[DFT-r2SCAN] MoAg [Pm-3m]: heat of formation = 1.0 eV atom⁻¹
[PBE+U] Mn5AgF12 [No. 65]: heat of formation = -2.7 eV atom⁻¹
[PET-OMat-S (machine-learned potential)] PbPS3 [No. 14]: heat of formation = -0.5 eV atom⁻¹
[DFT-PBE] HfNb3N4 [C2/m]: heat of formation = -1.3 eV atom⁻¹
[DFT-PBE] Hf2VN3 [No. 164] (remark: doubtful): heat of formation = -1.4 eV atom⁻¹
[rev-vdW-DF2] In2CuSn3 [No. 194] (remark: doubtful: it includes the strain energy of another functional's geometry): heat of formation = 0.1 eV atom⁻¹
[SevenNet-0 (machine-learned potential)] TaSi2C3 [No. 156]: heat of formation = -0.2 eV atom⁻¹
[DFT-PBE] NaLaTi2O6 [No. 121] (remark: doubtful: it includes the strain energy of another functional's geometry): heat of formation = -3.0 eV atom⁻¹